Cu2HgSiSe4 (Pmn21): calculated and measured properties

Density: calculated: HSE 6.11 g/cm³; r²SCAN 6.19 g/cm³ | experiment: 6.248 g/cm³ (wurtz-stannite, 300 K, X-ray)